Calculated properties

1. Cu(111) slab with adsorbed Al(acac)(CH3)2, acac: acetylacetonate: r²SCAN+rVV10//rev-vdW-DF2 (remark: the same calculation in rev-vdW-DF2 missed its lab check) adsorption energy ΔE_ads (exothermic negative) -0.95 eV, ΔE_f [Al(s), CH4(g), H2O(g), H2(g) reference] 4.42 eV